Computed values

We ran B3LYP-D4/C-PCM on the first transition state in the aqueous cleavage of the Si-Cl bond of SiH(SiH3)2-Cl (a cluster model of silicon after a halogen's etch) by HF (3 further explicit waters, etchant at 1 mol/L, associative path; at this point: Si-F forms and 2 H transfers) and found that its Si–Cl distance to the leaving group is 2.227 angstrom, its magnitude of the imaginary vibrational frequency is 195 cm⁻¹, its r(Si–F, forming) is 2.300 angstrom and its angle between the forming bond and the leaving-group bond is 175 deg. We ran ωB97X-D3(BJ) on the product complex of the gas-phase reaction SiCl(CH3)3 + Si(OH)3(Si(OH)3) → Si(CH3)3(Si(OH)3) + SiCl(OH)3 (singlet; second reactant: a molecular model of an oxygen vacancy, which is an Si-Si bond; surface modeled: silica) and found that its d(Si–Cl) for the bond broken by the reaction is 4.46 angstrom, its Mayer bond order of the Si–Cl bond broken in the reaction is 0.00, its length of the Si-Si bond cleaved in the reaction is 4.20 angstrom, its Mayer bond order of the Si-Si bond cleaved in the reaction is 0.00, its silicon–silicon distance for the bond formed by the reaction is 2.33 angstrom and its MBO(Si–Si) for the bond made in the reaction is 0.88. When the entrance-channel complex of the gas-phase RhCl(PF₃)₂ + Si₂H₆ → Rh(SiH₃)(PF₃)₂ + SiH₃Cl silylation (singlet state) is calculated with ωB97X-D3(BJ), the d(Si–Cl) for the bond formed by the reaction is 4.40 angstrom and the MBO(Si–Cl) for the bond formed during the reaction is 0.05. We ran B3LYP-D4/C-PCM on the intermediate in the aqueous cleavage of the Si-Cl bond of Si(OSiH3)2(OH)-Cl (a cluster model of SiO2 with leftover Cl) by acid hydrolysis with H3O⁺ (3 further explicit waters, etchant at 1 mol/L, associative path; at this point: adduct) and found that its Si–Cl distance to the leaving group is 2.305 angstrom. When gaseous SiBr3Cl is calculated with PBE0-D3(BJ), the d(Si-Cl) is 2.03 angstrom and the d(Si-Br) is 2.19 angstrom. We ran ωB97X-D3(BJ) on an intermediate of the gas-phase reaction SiCl(CH3)3 + Si(NH2)(OSiH3)3 → Si(CH3)3(NH2) + SiCl(OSiH3)3 (singlet, whose only reacting bonds are the old Si-N and the new Si-N; second reactant: a molecular model of an amino group on oxide; surface modeled: silicon oxynitride) and found that its d(Si–Cl) for the bond formed by the reaction is 3.34 angstrom and its MBO(Si–Cl) for the bond formed during the reaction is 0.14. We ran ωB97X-D3(BJ) on the transition state of the gas-phase silylation Ni(tmeda)Cl2 + Si2H6 → Ni(tmeda)(SiH3)Cl + SiH3Cl (singlet path; tmeda: tetramethylethylenediamine) and found that its length of the developing silicon–chlorine bond is 2.11 angstrom and its Mayer bond order between the bond-forming Si and Cl atoms is 0.92. We ran ωB97X-D3(BJ) on the first-order saddle point on the gas-phase potential energy surface for HCl + cyclo[OSiH₂OSiH₂] → HOSiH₂OSiH₂Cl (singlet path; second reactant: a molecular model of a siloxane ring of two Si; surface modeled: silica) and found that its length of the developing silicon–chlorine bond is 2.58 angstrom and its Mayer bond order between the bond-forming Si and Cl atoms is 0.48. We ran ωB97X-D3(BJ) on the transition state of the gas-phase ligand exchange MoCl4 + SiH3N(CH3)2 → Mo(N(CH3)2)Cl3 + SiH3Cl (triplet path) and found that its length of the developing silicon–chlorine bond is 2.26 angstrom and its Mayer bond order between the bond-forming Si and Cl atoms is 0.70. When the entrance-channel complex of the gas-phase CuCl + Si₂Cl₆ → Cu(SiCl₃) + SiCl₄ silylation (singlet state) is calculated with ωB97X-D3(BJ), the d(Si–Cl) for the bond formed by the reaction is 5.06 angstrom and the MBO(Si–Cl) for the bond formed during the reaction is 0.00. We ran ωB97X-D3(BJ) on the encounter complex for gas-phase conversion of RuCl₂(CO)₃ and Si₂H₆ into RuHCl(CO)₃ and SiH₃SiH₂Cl by ligand exchange (singlet state) and found that its d(Si–Cl) for the bond formed by the reaction is 3.01 angstrom and its MBO(Si–Cl) for the bond formed during the reaction is 0.10. When the encounter complex for gas-phase conversion of CuCl and Si₂H₆ into CuH and SiH₃SiH₂Cl by ligand exchange (singlet state) is calculated with ωB97X-D3(BJ), the d(Si–Cl) for the bond formed by the reaction is 4.33 angstrom and the MBO(Si–Cl) for the bond formed during the reaction is 0.02. When the gas-phase reaction SiCl3(CH2CH2CH3) + Si(OSiH3)3 → SiCl2(CH2CH2CH3) + SiCl(OSiH3)3 (second reactant: a molecular model of an E′ centre, which is a threefold Si with an unpaired electron; surface modeled: silica) is calculated with ωB97X-D3(BJ), the internuclear separation of the reacting Si–Cl bond in the first reactant is 2.04 angstrom, the Mayer bond order of the reacting Si-Cl bond in the first reactant is 1.20 and the Si Hirshfeld charge (first reactant) is 0.36 e. We ran ωB97X-D3(BJ) on the reactant complex of the gas-phase reaction HfCpCl3 + SiF(OSiH3)3 → HfCpCl2F + SiCl(OSiH3)3 (singlet; second reactant: a molecular model of a fluoride; surface modeled: silica) and found that its d(Si–Cl) for the bond formed by the reaction is 3.50 angstrom and its MBO(Si–Cl) for the bond formed during the reaction is 0.03.